Calculated properties

TASK predicts that substitutional N on an O site near the amorphous SiO2/amorphous InGaZnO4 interface (z = 6.5 Å into a-InGaZnO4 (z = 0 at interface 1), bonding neighbors: 1 Ga, 1 In, 1 Zn) (remark: one site in one model; a metastable level in HSE06; the glass itself may hold the carrier; includes a wider rearrangement of the stack; not converged with the cell's size; an unsure charge correction; the same calculation in HSE06 missed its lab check) has a (+4/+3) charge transition level above the VBM of amorphous InGaZnO4 of 2.19 eV and a (+3/+2) charge transition level above the VBM of amorphous InGaZnO4 of 0.85 eV.
r2SCAN predicts that substitutional C on an O site near the amorphous Al2O3/amorphous InGaZnO4 interface (1.2 Å from interface 1 on the amorphous InGaZnO4 side) (remark: one site in one model; one charge is only metastable; the glass itself may hold the carrier; includes a wider rearrangement of the stack; an unsure charge correction; its depth differs with its charge; the same calculation in HSE06 missed its lab check) has a (+6/+4) charge transition level above the VBM of amorphous InGaZnO4 of 1.59 eV.